Calculations on an O atom (bonded to 2 In and 2 Zn; to 3 In and 2 Zn without the defect; 3.05 Å from the defect) at an O vacancy (charge +2; the missing O was bonded to 3 In and 1 Zn; nearest metals In at 2.3 Å, In at 2.3 Å, Zn at 2.5 Å, In at 2.5 Å and Ga at 3.4 Å) in amorphous In-Ga-Zn oxide (In:Ga:Zn = 3:2:1) with DFT-r2SCAN (remark: not checked against measurements; a learned potential made the glass; includes a lasting rearrangement of the glass; without the cell's charged background, about 0.2 eV higher per unit of positive charge; with the core hole its sign may differ) yield an initial-state O 1s binding-energy shift (relative to its element's mean in the defect-free film) of -0.66 eV and an initial-state O 1s binding-energy shift (relative to the same atom without the defect) of -0.23 eV.
With DFT-PBEsol, we obtain for the band of the Ru-O stretch of O bonded to three Ru and Ti (the lower in wavenumber of 2 such; 2 modes per cell) at the reacting site after the step Ti(NMe2)4 → Ti(NMe2)3* + NMe2* on ruthenium(0001) carrying a quarter monolayer of oxygen in hcp hollows, (2×2) (in-plane cell area of 1.0 nm²) (remark: not checked against measurements; the product may have lower forms) an infrared intensity (per cell, field normal to the surface) of 0.2 km/mol.
With DFT-HSE06, we obtain for the chlorine-chlorine pair (Cl<sub>O</sub>–Cl<sub>O</sub>) in α-Al<sub>2</sub>O<sub>3</sub> in R-3c (charge +1, spin 1/2, about C1 symmetry, nucleus: O with 4 Al at 1.84 to 1.97 Å, 2.6 Å from the atom with the most spin) (remark: this charge is never the stable one) a net p spin on the atom (in its PAW sphere) of 0.054 electrons.
With HISS, we obtain for F on N's site next to S on N's site in wurtzite GaN in P63mc (net spin 0 μB at charge +3 and 1 μB at charge +2, in a metastable form at charge +3) (remark: one charge is never the lowest (negative U); the pair isn't bound at some charges) a mass-weighted displacement ΔQ between the charge states (+3/+2) of 4.12 amu^½ Å and a largest displacement of an atom between the charge states (+3/+2) of 0.66 Å.
With DFT-r2SCAN, we obtain for C on O's site with added H near the interface of amorphous Al2O3 on amorphous InGaZnO4 (3.5 Å into the amorphous InGaZnO4 from interface 2) (remark: one site in one model; includes a wider rearrangement of the stack; an unsure charge correction; the passivant doesn't stay bonded at the defect; not checked against measurements) a binding energy (positive if bound) relative to a free H atom (Fermi level at the VBM of amorphous InGaZnO4) of 4.01 eV, a binding energy (positive if bound) relative to a free H atom (Fermi level at mid-gap of amorphous InGaZnO4) of 3.25 eV and a binding energy (positive if bound) relative to a free H atom (Fermi level at the CBM of amorphous InGaZnO4) of 2.51 eV.
Calculations on an O atom (bonded to 3 In and 1 Zn; 3.64 Å from the defect) at an O vacancy (charge +2; the missing O was bonded to 2 In and 1 Ga; nearest metals Ga at 2.2 Å, In at 2.3 Å, In at 2.4 Å, Zn at 3.0 Å and In at 3.0 Å) in amorphous phase of In-Ga-Zn-O with 4:1:1 cation stoichiometry with LAK on r2SCAN geometries (remark: such values missed their lab check; a learned potential made the glass; includes a lasting rearrangement of the glass) yield a quadrupole coupling C_Q of ¹⁷O of 2.85 MHz.
Calculations on the etch step SOCl2(g) → 2 Cl (each on 1 In) + SO (on 1 In and 1 P) (SOCl2 breaking its S-Cl bond) on adsorbate-free InP(110) (surface area of 1.47 nm² per cell) with transition-state theory on RPBE//r2SCAN+rVV10 (remark: not checked against measurements; a lower path may exist) yield a log10 of the rate of crossing the barrier in s⁻¹ (from the gas at 1 Torr, per free site, 600 °C) of -0.6.
With rev-vdW-DF2, we obtain for RuO<sub>3</sub>(OH)* → RuO<sub>3</sub>* + OH* on Al/Ru-terminated RuAl(110) (remark: this method puts whole depositions too far uphill) a reaction energy (each species adsorbed separately) of -0.18 eV.
With DFT-r2SCAN, we obtain for a Zn atom (bonded to 5 O; 3.71 Å from the defect) at interstitial H (charge +1; as a hydroxyl; nearest metals Zn at 2.4 Å, Zn at 2.5 Å, Zn at 2.5 Å, In at 2.6 Å and In at 2.7 Å) in amorphous In-Ga-Zn oxide (In:Ga:Zn = 5:1:3) (remark: not checked against measurements; a learned potential made the glass; the structure isn't a minimum in HSE06; includes a lasting rearrangement of the glass; without the cell's charged background, about 0.2 eV higher per unit of positive charge; with the core hole its sign may differ) an initial-state Zn 1s binding-energy shift (relative to its element's mean in the defect-free film) of -0.04 eV and an initial-state Zn 1s binding-energy shift (relative to the same atom without the defect) of -0.10 eV.
Calculations on an O vacancy with added Cl near the interface of Al2O3 on Si(001) (0.2 Å into the amorphous Al2O3 from interface 1, the upper (001) face of Si against Al2O3) with DFT-HSE06 (remark: one site in one model) yield a net spin moment (charge state +1) of 0.00 μB, a length of the Cl atom's shortest bond, to Si (charge state +1) of 2.168 Å and an intrinsic atomic orbital (IAO) charge of the Cl atom (charge state +1) of -0.18 e.
With r2SCAN+rVV10, we obtain for the band of the umbrella of CH3 bonded to N (mixed with the antisymmetric deformation of CH3 bonded to Si; 2 modes per cell) at the reacting site after the step SiMe3(NMe2) → SiMe3* + NMe2* on clean (111) surface of rhodium (in-plane cell area of 1.0 nm²) (remark: such values missed their lab check in r2SCAN+rVV10; the product may have lower forms) a harmonic wavenumber (intensity-weighted mean) of 1433 cm-1 and a harmonic wavenumber with D in place of H of 1036 cm-1.
With HSE06 on r2SCAN+rVV10 geometries, we obtain for As-substituted γ-InSe (R3m, 3.12% As on the Se site, 5.3×10²⁰ cm⁻³) (bulk, supercell with neutral dopants, site next to 3 In in the lower (−z) half-layer, fixed undoped r2SCAN+rVV10 lattice, Wyckoff site symmetry 3m, spin-orbit coupling omitted) (remark: not checked against measurements; another form is close in energy, and other methods may prefer it) a spectral weight kept by the unfolded band (at the Fermi surface) of 65 %, a share of the band on As (at the Fermi surface) of 15 % and a share of the band on the replaced atom before doping (at the Fermi surface) of 2.2 %.